DFT results

BaHIO (space group P6₃mc); optB88-vdW (remark: without LO-TO splitting); highest-frequency Γ mode without LO–TO splitting: 3455 cm⁻¹
GaLiS₂ (space group I4̄2d); r2SCAN (remark: without LO-TO splitting); highest-frequency Γ mode without LO–TO splitting: 380 cm⁻¹
Cd₂SeTe₂Zn (space group P3m1); Stillinger-Weber (force field) (remark: without LO-TO splitting); highest-frequency Γ mode without LO–TO splitting: 290 cm⁻¹
Ba₂O₃Zn (space group Pnma); rigid-ion Morse (force field) (remark: without LO-TO splitting); highest-frequency Γ mode without LO–TO splitting: 561 cm⁻¹
Co₂NbRu (space group P4/mmm), under +4.5% shear between [001] and [110]; PBEsol (remark: without LO-TO splitting); highest-frequency Γ mode without LO–TO splitting: 256 cm⁻¹
Y2In2Se5S (space group Cm), -4.5% uniaxial strain along [001], other dimensions held; PET-OMat-S+D3(BJ) (machine-learned potential) (remark: without LO-TO splitting); highest-frequency Γ mode without LO–TO splitting: 296 cm⁻¹
delta-AuSn, uniaxially strained by +0.5% along [0001]; HSE06 (remark: without LO-TO splitting); highest-frequency Γ mode without LO–TO splitting: 149 cm⁻¹
AsGa₄InP₄ (space group R3m); PBEsol (remark: without LO-TO splitting); highest-frequency Γ mode without LO–TO splitting: 377 cm⁻¹
Ru₂Si₂Yb (space group I4/mmm); r2SCAN (remark: without LO-TO splitting); highest-frequency Γ mode without LO–TO splitting: 398 cm⁻¹
ZrTaAlC (space group P-6m2); MACE-MPA-0 (machine-learned potential) (remark: without LO-TO splitting); highest-frequency Γ mode without LO–TO splitting: 508 cm⁻¹
AgF₆Na (space group R3̄), uniaxial ε_[11̄00] = +2%, ε_⊥ = 0; PBEsol (remark: without LO-TO splitting); highest-frequency Γ mode without LO–TO splitting: 622 cm⁻¹
Pb4Se2STe (space group Cmmm); LDA (remark: without LO-TO splitting); highest-frequency Γ mode without LO–TO splitting: 172 cm⁻¹